Simulation summary

r2SCAN+rVV10 predicts that TiNi6Ge (P4/mmm) has an E_f of -0.37 eV/atom.

MGGAC predicts that zincblende SiGe (-2.4% [001] uniaxial strain) has a calculated lowest direct band-gap energy E_dir of 3.029 eV.

HSE06 gives Cu5WSi4 (P4/mmm) a V/N of 13.2 Å³/atom.

PBEsol gives ilmenite-type MgSnO3 a calculated lowest direct band-gap energy E_dir of 2.911 eV.

vdW-DF2 gives BaLaFeTiO6 (I-4) (remark: not the ground state; doubtful: it includes the strain energy of another functional's geometry) an E_f of -3.09 eV/atom.

r2SCAN gives Al2SiO5 (Pnnm) (remark: doubtful: the differences between the cells may be largely numerical noise or rounding) an effective mass of electrons of 0.46 mₑ.

LDA gives Pb5ZnSe5Te (P3) a calculated band-gap energy of 0.49 eV.

HSE06 gives Ba3Be3As2PH3 (R3) ((10-10)-plane biaxial strain: +0.8%) a calculated band-gap energy of 2.10 eV.